{"compound": "Y5Ni2As", "space_group": "Fmmm, orthorhombic", "system": "neutral yttrium-site vacancy (3-fold site), 32-atom cell, from the pure elements", "method": "DFT (PBEsol)", "formation energy E_f [eV]": 1.7}
{"compound": "CeNiAs", "space_group": "P-6m2, hexagonal", "system": "neutral cerium-site vacancy, 24-atom cell, from the pure elements", "method": "PET-OMat-S (machine-learned potential)", "formation energy E_f [eV]": 3.4}
{"compound": "Cd4ZnSSe4", "space_group": "R3m", "system": "neutral S interstitial, 30-atom cell, from the pure elements", "method": "DFT (PBEsol)", "formation energy E_f [eV]": 1.4}
{"compound": "HfGaS", "space_group": "P4/nmm, tetragonal", "system": "neutral sulfur interstitial, 48-atom cell, from the pure elements", "method": "r²SCAN+D3(BJ)-ATM", "remark": "doubtful: it includes the strain energy of another functional's geometry", "formation energy E_f [eV]": 1.1}